Calculated properties

InGaZnO4 (amorphous, low density, 4.75 g/cm³), O atom (neighbours Zn at 1.87 Å (which has 4 O), In at 2.03 Å (4 O), In at 2.05 Å (5 O); 2.51 Å from the defect) at an O vacancy holding one H (charge +1; as H on metal; the missing O was bonded to 3 In; nearest metals In at 2.2 Å, In at 2.2 Å, In at 3.0 Å, Zn at 3.2 Å and In at 3.7 Å) / HSE06 ΔSCF on r²SCAN geometries (remark: not checked against measurements; a learned potential made the glass; without the cell's charged background, about 0.2 eV higher per unit of positive charge) / ΔEB(O 1s) with respect to the pristine-film O average -0.08 eV
(101) surface of α-cristobalite SiO2 with a single-silanol density of 4.9 nm⁻², O atom (in C8H12HfNO2; bonded to C and Hf; accepting an H bond from O; one of 2 alike) of the adsorbed product of the step O-Hf(C5H5)(NMe2)2* + HCOOH → O-Hf(C5H5)(NMe2)(O2CH)* + HNMe2 (earlier: HfCp(NMe2)3 binds at O-H and loses NMe2 as HNMe2), areal coverage of 0.61 per square nanometer / r²SCAN ΔSCF on r²SCAN+rVV10 geometries (remark: not checked against measurements; the product may have lower forms) / ΔEB(O 1s) relative to C-bonded O in HCOOH gas -0.86 eV / initial-state contribution to the oxygen 1s chemical shift from oxygen bonded to carbon in HCOOH vapour 0.74 eV / O 1s final-state shift (screening part only) vs. C-bonded O in HCOOH(g) -1.60 eV
bixbyite In2O3 (Ia-3), interstitial O next to interstitial O, charge -2, atom: O with 1 O at 1.50 Å and 2 In at 2.09 to 2.14 Å, part of the defect / r²SCAN ΔSCF (remark: such values missed their lab check) / change in oxygen 1s binding energy from its perfect-crystal value 1.00 eV / O 1s initial-state CLS vs. defect-free bulk 0.54 eV / final-state contribution to the O 1s core-level shift relative to the perfect crystal 0.46 eV
monoclinic HfO2, complex formed by a substitutional Mg impurity at the Hf site and a substitutional Si impurity at the Hf site, charge -2, atom: O with 1 Si at 1.64 Å, 1 Hf at 2.06 Å and 1 Mg at 2.08 Å, 1.6 Å from the defect / r²SCAN ΔSCF (remark: such values missed their lab check) / O 1s core-level shift relative to the same site in the perfect crystal 0.20 eV / O 1s binding energy minus its site-averaged value in the defect-free lattice -0.05 eV / initial-state contribution to the O 1s core-level shift relative to the same site in the perfect crystal -0.38 eV / screening contribution to the O 1s binding-energy shift with respect to the corresponding site in the pristine crystal 0.58 eV
beta-Ga2O3, substitutional Ti impurity at the Ga site, charge +1, on the Ga site with 6 O at 1.94 to 2.08 Å, atom: O with 2 Ga at 1.87 to 2.03 Å and 1 Ti at 1.88 Å, 1.9 Å from the defect / PBEsol ΔSCF on r²SCAN geometries (remark: such values missed their lab check) / O 1s core-level shift relative to the same site in the perfect crystal 0.64 eV / O 1s binding energy minus its site-averaged value in the defect-free lattice 0.42 eV
rock salt MgO, H interstitial defect, charge +1, atom: O with 1 H at 0.98 Å and 6 Mg at 2.17 to 2.29 Å, 1.0 Å from the defect / r²SCAN ΔSCF (remark: such values missed their lab check; r2SCAN's shift here is over 25% off that measured for like bonds) / change in oxygen 1s binding energy from its perfect-crystal value 3.27 eV / O 1s initial-state CLS vs. defect-free bulk 2.94 eV / final-state contribution to the O 1s core-level shift relative to the perfect crystal 0.33 eV
alpha-Al2O3, substitutional F impurity at the O site, charge -1, atom: O with 3 Al at 1.81 to 1.85 Å and 1 F at 2.23 Å, 2.2 Å from the defect / PBEsol ΔSCF on r²SCAN geometries (remark: such values missed their lab check) / change in oxygen 1s binding energy from its perfect-crystal value -1.16 eV
clean RuAl(110) slab, O atom (bonded to C and Ti, and to Al of the surface; one of 2 alike) of intact adsorbed Ti(OMe)4, areal coverage of 1.00 per square nanometer / PBEsol ΔSCF on r²SCAN+rVV10 geometries (remark: not checked against measurements) / core-level O 1s binding-energy shift (relative to O bonded to C and Ti in gaseous Ti(OMe)4, after adding the adsorbate-free surface's work function) -0.84 eV
clean TiN(100) slab, O atom (bonded to O, and to Ti of the surface; one of 2 alike) of intact adsorbed O2, areal coverage of 0.86 per square nanometer / r²SCAN ΔSCF on r²SCAN+rVV10 geometries (remark: not checked against measurements) / O 1s binding energy shift relative to O bonded to 2 H in gas-phase H2O, with the work function of the adsorbate-free surface added -6.08 eV / initial-state component of the O 1s XPS chemical shift with respect to O coordinated by 2 H in gaseous H2O, after addition of the adsorbate-free substrate's work function -0.37 eV / core-hole relaxation component of the oxygen 1s binding energy shift relative to O bonded to 2 H in an isolated H2O molecule, vacuum-aligned by adding the work function of the adsorbate-free slab -5.71 eV
layer of (001)-oriented m-HfO2 with an amorphous SiO2 underlayer, O atom (bonded to 1 Si at 1.63 Å and 1 Hf at 1.99 Å with an angle of 103°; 2.2 Å from the defect's centre; 0.5 Å into the amorphous SiO2 from the interface) at interstitial H (charge -1; 1.3 Å into the amorphous SiO2 from the interface) in a stack / r²SCAN ΔSCF on HSE06 geometries (remark: atoms' shifts narrowly missed their lab check; one small model of the interface; not converged with the cell's size) / O 1s chemical shift relative to the same atom in the absence of the defect -3.16 eV
Si(001)–SiO2 interface, O atom (bonded to 2 Si at 1.61 to 1.62 Å with an angle of 131°; 3.4 Å from the defect's centre; 1.4 Å into the amorphous SiO2 from the interface) at a Si dangling bond (backed by three Si, a model of the Pb1 centre) (charge 0; spin moment 1 μB; 0.7 Å into the Si from the interface) in a stack / HSE06 ΔSCF (remark: atoms' shifts narrowly missed their lab check; one small model of the interface; the mean of any spin-split line) / O 1s chemical shift relative to the same atom in the absence of the defect -0.02 eV
amorphous multicomponent oxide with In, Ga and Zn cations in a mole ratio of 5:1:6, O atom (neighbours Zn at 1.91 Å (which has 4 O), Zn at 1.95 Å (4 O), Zn at 1.96 Å (5 O), Zn at 2.34 Å (5 O)), pristine, quenched model 1 / HSE06 ΔSCF on r²SCAN geometries (remark: not checked against measurements; a learned potential made the glass) / ΔEB(O 1s) with respect to the pristine-film O average -0.52 eV
amorphous In-Ga-Zn oxide (In:Ga:Zn = 1:3:2), O atom (neighbours Ga at 1.87 Å (which has 5 O), Ga at 1.90 Å (4 O), Zn at 1.98 Å (4 O); 3.96 Å from the defect) at an O vacancy (charge +2; the missing O was bonded to 1 In, 1 Ga and 1 Zn; nearest metals In at 2.2 Å, Ga at 2.5 Å, Zn at 2.7 Å, Zn at 3.0 Å and Ga at 3.8 Å) / HSE06 ΔSCF on r²SCAN geometries (remark: not checked against measurements; a learned potential made the glass; includes a lasting rearrangement of the glass; without the cell's charged background, about 0.2 eV higher per unit of positive charge) / ΔEB(O 1s) with respect to the pristine-film O average 0.25 eV